Within r2SCAN on HSE06 geometries, a substitutional Nb atom in diamond cubic Si (charge -1, spin 1, about Td symmetry, nucleus: Nb with 4 Si at 2.50 Å, part of the defect and with the most spin) is found to have a net spin on the atom (in its Voronoi cell) of 1.323 electrons.
Within PBEsol + Boltzmann transport with a constant mean free path, Y<sub>3</sub>ReB<sub>7</sub> in Cmcm, #63 (r2SCAN-relaxed structure, a < c < b) (remark: not checked against measurements) is found to have a transverse orbital magnetoresistance Δρ/ρ (averaged over three axes, with field times mean free path at 100 T nm) of 3.1 %, a transverse orbital magnetoresistance Δρ/ρ (averaged over three axes, with field times mean free path at 1000 T nm) of 70 %, a longitudinal orbital magnetoresistance Δρ/ρ (averaged over three axes, with field times mean free path at 100 T nm) of 1.6 % and a longitudinal orbital magnetoresistance Δρ/ρ (averaged over three axes, with field times mean free path at 1000 T nm) of 30 %.
B on C's site next to B on C's site in 4H-SiC in P63mc (4H polytype, charge +1, spin 1/2, on the quasi-cubic site of C and the quasi-cubic site of C, about C1 symmetry, nucleus: Si with 3 C at 1.88 to 1.89 Å and 1 B at 1.97 Å, 1.97 Å from the atom with the most spin) was studied in HSE06 hybrid DFT (remark: probably depends on the cell's size; the isotropic part lacks core polarization), where its isotropic ²⁹Si hyperfine coupling a equals 15.0 MHz and its axial ²⁹Si hyperfine coupling b (A∥ = a + 2b) equals -6.83 MHz.
Within r2SCAN meta-GGA, an O vacancy in a sandwich of amorphous HfO<sub>2</sub> between TiN(001) electrodes (in amorphous HfO<sub>2</sub>, 4.3 Å from the outermost electrode layer at interface 2, site with 3 Hf nearest neighbours, areal density 8.6×10¹³ cm⁻²) (remark: one site in one model; only its sign was checked against measurements) is found to have a shift of the electron barrier (positive if the effective work function rises) of -0.02 eV.
Within r2SCAN+rVV10, the reaction Hf(OiPr)4 → Hf(OiPr)3* + OiPr* (Hf(OiPr)4 = tetraisopropoxohafnium) on OH-terminated amorphous Ta<sub>2</sub>O<sub>5</sub> (4.7 OH nm⁻²) (A = 1.27 nm² per cell) (remark: crowded by its periodic images; one patch of a glass that a learned potential made; the saddle may be that of another motion; the slab has a lower form) is found to have a Hf-O distance at the transition state (a bond that the reaction forms) of 2.09 Å, a O-Ta distance at the transition state (a bond that the reaction forms) of 1.89 Å, a Hf-O distance at the transition state (a bond that the reaction breaks) of 3.27 Å and a lower bound on the transition state's imaginary frequency of 29 cm-1.
A substitutional Cu impurity at the Al site in corundum (Al<sub>2</sub>O<sub>3</sub>) (1E20 defects/cm3 of charge -2, Cu relaxes away from the ideal site, no phonon scattering by carriers, direction-averaged) was studied in HSE06 (partly with r2SCAN force constants) + T-matrix and Boltzmann transport (remark: the same calculation in r2SCAN missed its lab check on dopants that give free carriers; the defect's scattering is probably a little low; may not be converged in the phonon mesh), where its lattice thermal conductivity at 300 K (with only the defect's force-constant change) equals 29.6 W/(m K).
Within r2SCAN+rVV10, Fe-doped wurtzite GaN with Fe on 25% of cation sites (zero external stress, random alloy modelled by one Ga<sub>36</sub>Fe<sub>12</sub>N<sub>48</sub> SQS, no domain walls) (remark: the gap is narrow, which makes responses unsure; an electronic state is unsure) is found to have a clamped-ion piezoelectric constant e33 of -1.06 C/m², an internal-strain part of the piezoelectric constant e33 of 1.86 C/m² and a clamped-ion elastic constant C33 of 431 GPa.
Within r2SCAN meta-GGA, Cu-site P at the (111) ESF in Cu in Fm-3m, #225 is found to have a Bader charge of P (on the site nearest the fault plane) of -0.57 e, a distance from P to its nearest atom (on the site nearest the fault plane) of 2.527 Å, a Bader charge of P (far from the fault) of -0.57 e, a distance from P to its nearest atom (far from the fault) of 2.53 Å and a relaxation volume (far from the fault) of 1.3 Å³.
A surface W atom (bonded to 10 W, and to Cl of the adsorbate; level with the adsorbate-free surface's top heavy atom; one of 10 alike) beside the adsorbed product of the step MoCl3* → MoCl2* + Cl* (earlier: MoCl5 dissociates at its bond to Cl, then the fragment gives Cl to the face) on pristine W(110) (at a coverage of 0.88/nm²) was studied in r2SCAN ΔSCF on r2SCAN+rVV10 geometries (remark: its lab check passed, but had no case like this; one Cl had left the Mo atom beforehand, which the equation doesn't show; the product may have lower forms), where its core-level W 4f7/2 binding energy (from the Fermi level, calibrated to one measured line) equals 31.17 eV, its core-level W 4f7/2 binding-energy shift (relative to the substrate's own line) equals -0.22 eV, its initial-state part of the W 4f7/2 shift (relative to the substrate's own line) equals -0.03 eV and its final-state (screening) part of the W 4f7/2 shift (relative to the substrate's own line) equals -0.19 eV.
Within ωB97X-D3(BJ), gaseous BCl2(NMe2)⁺ (doublet, cation of: dichloro(dimethylamino)borane) is found to have a B-Cl distance (center to ligand) of 1.709 Å, a B-N distance of 1.519 Å, a Cl-B-Cl angle of 126 degrees and a Cl-B-N angle of 117 degrees.
one Al atom on free-standing graphene with a six-atom hole (one ring) whose 6 rim atoms each carry one H (where it lands, in a periodic sheet of 72 atoms) was studied in r2SCAN+rVV10, where its work function (on the atom's side) equals 4.10 eV.
gaseous CrO2H(OiPr) (name: hydrido(isopropoxo)dioxochromium) was studied in ωB97M-V//ωB97X-D3(BJ), where its Cr 3d share of the extra electron's orbital in the relaxed anion equals 65 %, its O 2p share of the extra electron's orbital in the relaxed anion equals 27 %, its share of the extra electron's orbital in the relaxed anion that lies outside the free atoms' occupied shells equals 6 % and its root-mean-square radius of the extra electron's orbital in the relaxed anion equals 1.2 Å.
Within HSE06 hybrid DFT, jacutingaite (HgPt<sub>2</sub>Se<sub>3</sub>) (geometry optimized at the r²SCAN level) (remark: this method found a gap on its coarse mesh, which may be false) is found to have a product ρλ of resistivity and mean free path (constant mean free path, along a) of 73.3 ×10⁻¹⁶ Ω m², a product ρλ of resistivity and mean free path (constant mean free path, along c) of 106 ×10⁻¹⁶ Ω m² and a product ρλ of resistivity and mean free path (constant mean free path, from the conductivity's mean over directions) of 81.7 ×10⁻¹⁶ Ω m².
Within r2SCAN meta-GGA, an O atom (bonded to 3 In and 1 Ga; to 2 In and 1 Ga without the defect; 2.97 Å from the defect) at interstitial H (charge -1; as H on metal; nearest metals Ga at 1.6 Å, In at 2.1 Å, In at 2.7 Å, Zn at 3.3 Å and In at 3.4 Å) in a-InGaZnO<sub>4</sub> (remark: not checked against measurements; a learned potential made the glass; usually not the lowest form at this charge; without the cell's charged background, about 0.2 eV higher per unit of positive charge; with the core hole its sign may differ) is found to have an initial-state O 1s binding-energy shift (relative to its element's mean in the defect-free film) of -0.02 eV and an initial-state O 1s binding-energy shift (relative to the same atom without the defect) of 0.40 eV.
A C atom (bonded to H, 2 C and Ru; one of 8 alike) of intact adsorbed RuCp2 on β-Si<sub>3</sub>N<sub>4</sub> (0001) surface without adsorbates (at a coverage of 0.67/nm²) was studied in r2SCAN ΔSCF on r2SCAN+rVV10 geometries (remark: its lab check passed, but had no case like this; the surface is metastable, as it has a lower form; partly dissociated, with a bond stretched by over 18%), where its core-level C 1s binding energy (from the vacuum level of the adsorbate-free surface, calibrated to one measured line) equals 291.41 eV.
the gas-phase dissociative electron attachment e⁻ + GeH2MeCl → GeH2Cl⁻ + CH3 was studied in r2SCAN-D4//ωB97X-D3(BJ) (remark: not checked against measurements), where its thermochemical threshold energy at 0 K equals 0.88 eV.
Within ωB97M-V//ωB97X-D3(BJ), the reactant complex of the gas-phase ligand exchange SiH3N(CH3)2 + Zn(C2H5)2 → SiH3CH2CH3 + Zn(N(CH3)2)(C2H5) (singlet) (remark: not checked against measurements) is found to have an enthalpy at 298 K relative to the separated reactants of -31.7 kJ/mol.
Within binary-encounter-Bethe (BEB) theory on Hartree-Fock orbitals with an ωB97M-V threshold, gaseous InEtCl2 (name: dichloro(ethyl)indium) (remark: not checked against measurements) is found to have a total electron-impact ionization cross section at 100 eV of 14.7 Å², a total electron-impact ionization cross section at 200 eV of 11.8 Å², a total electron-impact ionization cross section at 500 eV of 7.00 Å² and a total electron-impact ionization cross section at 1000 eV of 4.28 Å².
Within scalar-relativistic LDA, a two-atom system of uncharged Cl and Os in free space (lowest-energy electronic solution found, classical scattering integral over the repulsive part of the pair potential, energy as E<sub>CM</sub>) (remark: not checked against measurements) is found to have a momentum-transfer cross section (at 100 eV) of 3.97 Å², a momentum-transfer cross section (at 300 eV) of 2.55 Å², a momentum-transfer cross section (at 1000 eV) of 1.39 Å² and a momentum-transfer cross section (at 3000 eV) of 0.717 Å².
Within DD-RSH-CAM, a substitutional P impurity at the Cd site in zincblende CdS in F-43m, #216 is found to have a transition level above valence band (+3/+1) of 1.35 eV and a transition level below conduction band (+3/+1) of 1.33 eV.
Within DFT (PBEsol), Ta at the (10-13)[1-210] symmetric tilt grain boundary in hcp Ru (one solute atom per 0.67 nm²) (remark: only its sign in r2SCAN was checked against measurements) is found to have a Rice-Wang change in the work of separation per solute atom (negative if embrittling) (solute left where the cleavage finds it) of 0.29 eV.
Within DFT-LDA, rutile-phase TiO<sub>2</sub> (film orientation: (110), biaxial strain: -3%, space group: C2/m, axes: ideal rutile cell with a ≤ b) (remark: not checked against measurements; functionals give different space groups) is found to have a lattice constant a of 4.481 Å, a lattice constant b of 4.574 Å, a lattice constant c of 2.832 Å, a volume per formula unit of 28.98 Å³ and a largest deviation of a cell angle from 90° of 2.8 degrees.
isolated Sb atom on free-standing monolayer 1H-MoS<sub>2</sub> with one Re-for-Mo substitution was studied in rev-vdW-DF2 on r2SCAN+rVV10 geometries (remark: not checked against measurements; a trap on the path costs more to leave), where its barrier to pass through the sheet from where it lands equals 5.84 eV.
The initial uptake of HfCl4 after the inhibitor 2,2,6,6-tetramethyl-3,5-heptanedione (enol) (100 Pa; a full layer wherever it stays) on clean Ru(0001) surface versus an a-HfO<sub>2</sub> surface with 6.7 OH groups per nm² (under 10 Pa of precursor) was studied in transition-state theory on optB88-vdW//r2SCAN+rVV10 (no better than guessing on published processes) (remark: r2SCAN+rVV10 missed its lab check on sticking probabilities; first steps on ideal surfaces, not a film's selectivity; one patch of a glass that a learned potential made; the limits are for a further step that takes 1 s or no time; this approach missed its lab check on selectivity; uptake on Ru(0001) is rough), where its lower limit of log10 of the uptake rate on Ru(0001) over that on HfO2 (150 °C) equals 4.2, its lower limit of log10 of the uptake rate on Ru(0001) over that on HfO2 (250 °C) equals 4.4, its upper limit of log10 of the uptake rate on Ru(0001) over that on HfO2 (150 °C) equals 7.1 and its upper limit of log10 of the uptake rate on Ru(0001) over that on HfO2 (250 °C) equals 8.8.
The etch step (*Ge)2Ge(OH)2 + H2O(g) + H2O(g) → (*Ge)Ge(OH)3 + *GeH + H2O(g) (H2O breaking the Ge-Ge back bond, with a second H2O as the proton's relay; once the site has reacted with 1 H2O) on Si0.5Ge0.5(100)-(2×1), with one H on each dimer atom (1.22 nm² cell) was studied in ωB97M-V//r2SCAN+rVV10 (remark: r2SCAN+rVV10 missed its lab check on barriers; a lower path may exist; one random arrangement of the alloy), where its activation barrier (from the adsorbed state) equals 2.44 eV, its transition-state energy (relative to the separated reactants) equals 1.41 eV and its reverse barrier (from the adsorbed products) equals 1.65 eV.
Within ωB97M-V/SMD//B3LYP-D4, the aqueous cleavage of the Si-O bond of Si(OH)2-O in the ring Si(OH)2O(Si(OH)2O) (a cluster model of strained SiO2) by HF (microsolvated by 3 extra waters, 1 mol/L etchant, associative route) (remark: this method missed its lab check) is found to have an electronic energy of the reactant complex relative to the separated reactants of -46.8 kJ/mol, an electronic energy of the first transition state relative to the separated reactants (Si-F forms and H transfer) of -35.6 kJ/mol, an electronic energy of the intermediate relative to the separated reactants (adduct) of -89.6 kJ/mol, an electronic energy of the second transition state relative to the separated reactants (Si-O breaks and H transfer) of -85.5 kJ/mol and an electronic energy of the product complex relative to the separated reactants of -160.3 kJ/mol.
CHF<sub>3</sub>/α-cristobalite SiO<sub>2</sub>(101), single-silanol density 4.9 nm⁻² (molecularly adsorbed at 0.61 per nm²) was studied in r2SCAN+rVV10, where its shortest hydrogen bond (O-H···F, from the surface's H to the acceptor) equals 2.15 Å, its largest change in C-F bond length on adsorption equals 0.013 Å and its largest change in C-H bond length on adsorption equals -0.003 Å.
Within r2SCAN meta-GGA, an extra Ga atom in amorphous SiOₓ with x = 1.5 (charge +1, mean over cells) (remark: the glass is a bond-switching model) is found to have a net spin moment (at the start of migration) of 0 μB, a distance from Ga to its nearest atom (at the start of migration) of 2.40 Å and a strain energy of the glass (at the start of migration) of 0.35 eV.
H interstitial near the amorphous HfO<sub>2</sub>/amorphous InGaZnO<sub>4</sub> interface (distance to interface 1 = 6.8 Å, in a-InGaZnO<sub>4</sub>, CN(O) = 1 at q = +1, CN(O) = 1 at q = -1) was studied in HISS (remark: one site in one model; one charge is only metastable; the glass itself may hold the carrier; the H stays a proton, with its electrons on the stack's own atoms; the same calculation in HSE06 missed its lab check), where its transition level above valence band of amorphous InGaZnO4 (+1/-1) equals 3.96 eV.
A substitutional B impurity at the Y site in YAG (Y<sub>3</sub>Al<sub>5</sub>O<sub>12</sub>) was studied in r2SCAN meta-GGA, where its distance from the B atom to its nearest neighbour, O (charge +1) equals 1.39 Å, its displacement of the B atom from the lattice site (charge +1) equals 1.51 Å, its distance from the B atom to its nearest neighbour, O (charge 0) equals 1.39 Å, its displacement of the B atom from the lattice site (charge 0) equals 1.53 Å, its distance from the B atom to its nearest neighbour, O (charge -1) equals 1.52 Å and its displacement of the B atom from the lattice site (charge -1) equals 1.19 Å.
SiO adsorbed on the Al/Ni-terminated NiAl(110) surface was studied in rev-vdW-DF2 (remark: this method missed its lab check on binding energies), where its harmonic free energy of adsorption at 10 Pa (200 °C) equals -1.03 eV, its harmonic free energy of adsorption at 10 Pa (300 °C) equals -0.79 eV and its harmonic free energy of adsorption at 10 Pa (400 °C) equals -0.55 eV.
Within r2SCAN meta-GGA, an O atom (bonded to 3 Ga; 2.72 Å from the defect) at an O vacancy (charge 0; the missing O was bonded to 3 Ga; nearest metals Ga at 1.1 Å, Ga at 1.7 Å, Ga at 2.6 Å, Ga at 3.1 Å and Ga at 3.5 Å) in a-Ga<sub>2</sub>O<sub>3</sub> (remark: such values missed their lab check; a learned potential made the glass) is found to have a quadrupole coupling C_Q of ¹⁷O of 6.62 MHz and a field-gradient asymmetry η of 0.29.